Simulation summary

rutile titanium dioxide in P4_2/mnm, no. 136, aluminum-magnesium pair (Al_Ti–Mg_Ti), charge -3, atom: Al with 6 O at 1.87 to 1.95 Å, part of the defect; PBEsol ΔSCF on r2SCAN geometries (remark: such values missed their lab check, which had only other elements); Al 2p core-level binding energy shift relative to substitutional Al on the Ti site in charge state -1 -0.10 eV